{"compound": "AgBiCr4O14", "space_group": "I4, no. 79", "method": "r2SCAN meta-GGA", "VB1–VB2 splitting [eV]": 0.10}
{"compound": "Li2Ba2TeO6", "space_group": "R-3m, no. 166", "method": "r2SCAN meta-GGA", "VB1–VB2 splitting [eV]": 0.03}
{"compound": "ordered Cs0.375Rb0.125K0.5Br", "space_group": "R-3m, no. 166", "method": "r2SCAN+rVV10", "VB1–VB2 splitting [eV]": 0.00}
{"compound": "Ba(XeF2)5(AsF6)2", "space_group": "Fmmm, no. 69", "method": "r2SCAN meta-GGA", "VB1–VB2 splitting [eV]": 0.15}
{"compound": "C16H22F4I2N2", "space_group": "P-1", "method": "r2SCAN+rVV10", "VB1–VB2 splitting [eV]": 0.15}
{"compound": "Tb3InS6", "space_group": "Pnnm, no. 58", "method": "r2SCAN meta-GGA", "VB1–VB2 splitting [eV]": 0.00}
{"compound": "ScMgIrSn", "space_group": "F-43m", "method": "r2SCAN meta-GGA", "VB1–VB2 splitting [eV]": 0.40}
{"compound": "ZnSnP4O12", "space_group": "C2/c, no. 15", "method": "r2SCAN meta-GGA", "VB1–VB2 splitting [eV]": 0.00}
{"compound": "C15H12F3N3", "space_group": "P-1, no. 2", "method": "r2SCAN+rVV10", "VB1–VB2 splitting [eV]": 0.00}
{"compound": "Li6CaCl8", "space_group": "Fm-3m, no. 225", "method": "r2SCAN meta-GGA", "VB1–VB2 splitting [eV]": 0.00}
{"compound": "Tl4Pm3ErS8", "space_group": "R-3m, no. 166", "method": "r2SCAN+rVV10", "VB1–VB2 splitting [eV]": 0.64}
{"compound": "Na4Ca2TiP4", "space_group": "Cc, no. 9", "method": "r2SCAN meta-GGA", "VB1–VB2 splitting [eV]": 0.00}